[r2SCAN] CoRu2Cu [P4/mmm]: DOS near EF (about ±0.2 eV) = 1.165 states/eV per atom, mean Fermi speed = 3.346 10⁵ m/s, spin polarization near the Fermi level = 13.58 %, arithmetic mean of the Voigt and Reuss shear moduli = 87.28 GPa, E_Hill = 228.9 GPa, elastic tensor component C11 = 291.6 GPa
[WC] L1₂-ordered Pt3Ag, +1.5% uniaxial strain along [111]: DOS near EF (about ±0.2 eV) = 0.951 states/eV per atom, mean Fermi speed = 4.107 10⁵ m/s
[r2SCAN] Sn4PbSiN2 [P2/m]: DOS near EF (about ±0.2 eV) = 0.388 states/eV per atom
[LAK] beta-tungsten monoboride, +0.8% uniaxial strain along [010]: DOS near EF (about ±0.2 eV) = 0.365 states/eV per atom, mean Fermi speed = 7.035 10⁵ m/s
[r2SCAN] TiTaNiAl5 [P4/mmm]: DOS near EF (about ±0.2 eV) = 0.604 states/eV per atom, spin polarization near the Fermi level = 15.41 %, arithmetic mean of the Voigt and Reuss shear moduli = 83.80 GPa, E_Hill = 208.1 GPa, elastic tensor component C11 = 206.2 GPa, elastic tensor component C12 = 128.1 GPa
[HSE06] MgPtPd2 [P4/mmm]: DOS near EF (about ±0.2 eV) = 0.628 states/eV per atom, mean Fermi speed = 5.027 10⁵ m/s, arithmetic mean of the Voigt and Reuss shear moduli = 50.11 GPa, E_Hill = 135.7 GPa, elastic tensor component C11 = 193.3 GPa, elastic tensor component C12 = 127.6 GPa
[r2SCAN-L] trizinc diantimonide (Zn3Sb2) [C2/m], -1.2% biaxial strain in the (010) plane: DOS near EF (about ±0.2 eV) = 0.036 states/eV per atom
[LDA (VWN)] Au5Zn [P-62m]: DOS near EF (about ±0.2 eV) = 0.280 states/eV per atom
[r2SCAN] MnCr5 [Cmmm], on the lattice of MoCr5: DOS near EF (about ±0.2 eV) = 1.002 states/eV per atom
[LDA] VAu3 [P63/mmc] (remark: not the ground state): DOS near EF (about ±0.2 eV) = 1.176 states/eV per atom, spin polarization near the Fermi level = 50.14 %, highest spin moment of any atom = 1.958 μ_B
[LDA] Ta2CoCu [I4/mmm]: DOS near EF (about ±0.2 eV) = 0.865 states/eV per atom
[r2SCAN] HfZrS3 [C2/m], +2.4% uniaxial strain along [100]: DOS near EF (about ±0.2 eV) = 0.454 states/eV per atom, strain energy per atom = 4.268 meV atom⁻¹, uniaxial stress (tension positive) = 2.827 GPa